DFT results

PtCu3 [Pm-3m], Ta substituting for Pt, 1 in 8 by PBEsol → D(E) averaged from about 0.4 eV below to about 0.4 eV above EF 0.451 states/eV per atom
Ba2OsHO6 [Cm], neutral O vacancy (site 4 of 5), 30-atom cell by HSE06 (remark: not the ground state; doubtful) → calculated maximum bandgap in the neighbourhood of the Fermi energy 1.240 eV
Mg2Cd4HgSe7 [R3m, #160], As_Se (site 3 of 7), on 1 of 28 sublattice sites by PBEsol (remark: doubtful: the moment doesn't fit the electron count, so bands are partly filled on this k-mesh) → net μ_spin per cell 0.556 Bohr magnetons, largest on-site spin moment 0.113 Bohr magnetons
TaMn4Al3 [P4/mmm], (110) surface, 4.2 Å film by HISS → work function 4.56 eV